- Li2Sn2BrCl5 in P1: r²SCAN (remark: without LO-TO splitting) highest-frequency Γ mode without LO–TO splitting 297 1/cm
- LT-ZrMo2O8, +2% strain applied along the [010] axis: HSE06 theoretical E_g^dir 4.843 eV
- Mg2Cd3S3Se2 in R3m, +3% (0001) biaxial strain, out-of-plane dimension fixed: r²SCAN theoretical E_gap 1.44 eV
- stannite Cu2CdSiTe4: HSE06 theoretical E_gap 1.32 eV
- ZnCdGa4O8 in F-43m: HSE06 (remark: doubtful: it includes the strain energy of another functional's geometry) mixing energy relative to ZnGa2O4 and CdGa2O4 in the Fd-3m structure 13.93 meV atom⁻¹
- NaPbSb in F-43m: MACE-MPA-0 (machine-learned potential) (remark: without LO-TO splitting) highest-frequency Γ mode without LO–TO splitting 127 1/cm
- KPSSe2 in Immm: GGA-PBEsol (remark: doubtful) directionally averaged hole effective mass (harmonic mean) 0.631 m₀
- Fr2Li2Hg2Te3Se in C2: r²SCAN+D3(BJ) (remark: doubtful) ε_∞ (isotropic average) 6.476, n_avg (long-wavelength limit, mean over directions) 2.545
- Ba2RuZnO6 in Fm-3m: PBEsol+DMFT (remark: not the ground state) largest persistent d-electron local moment in the paramagnet 1.446 μB, largest instantaneous d-shell moment m_inst 2.106 μB
- CuGeF6 in P-1, ε_biax = -1% in the (001) plane: sX-LDA total magnetic moment per atom 0.12 μ_B/atom
- Cu2PdSn in P4/mmm: LDA near-Fermi-level density of states (DOS, window half-width ≈ 0.4 eV) 0.380 states/eV per atom, mixing energy relative to Pd3Sn and Cu3Sn in the Pm-3m structure -31.91 meV atom⁻¹
- ScAgSe2 in C2/m: HSE06 theoretical E_gap 2.04 eV
- Pb2Sn2SeTe3 in R3m, +1% (0001) biaxial strain, out-of-plane dimension fixed: GGA-PBEsol lowest zone-center optical phonon frequency (negative if imaginary) 16.99 1/cm
- ZnInGaSe2STe in P1: GGA-PBEsol (remark: doubtful) ε_∞ (isotropic average) 8.226, n_avg (long-wavelength limit, mean over directions) 2.868
- AuAsTe4 in C2/m, -1.5% strain applied along the [100] axis: r²SCAN volume per atom 26.9 Å3/atom
- NiAu3 in P4/mmm, ε_biax = -4.5% in the (001) plane: HSE06 theoretical E_gap 0.00 eV
- GeP in R-3m: HSE06+D3(BJ) (remark: doubtful: it includes the strain energy of another functional's geometry) energy relative to the P-3m1 phase 1.77 meV atom⁻¹
- FrPdSe2 in Cmcm: r²SCAN ΔH_f -0.63 eV/atom
- Ge2N2O in Cmc21, uniaxial ε_[010] = +3%, ε_⊥ = 0: HSE06 theoretical E_g^dir 4.340 eV
- ordered Ti2Se0.5S0.5 in P-6m2: HSE03 theoretical E_gap 0.00 eV
- Sn2Ge3SeTe4 in Imm2: PET-OMat-S (machine-learned potential) ΔH_f -0.18 eV/atom
- AgHg2GaSe4 in I-42m, cell parameters taken from AgCd2GaSe4: r²SCAN (remark: doubtful: the gap is so narrow that the bands may be crossed or inverted) theoretical E_g^dir 0.044 eV
- KAlH2 in Cmcm: RS-DDH theoretical E_gap 2.17 eV
- SrCdOSe in P63mc: HSE06 m_e* 0.21 m₀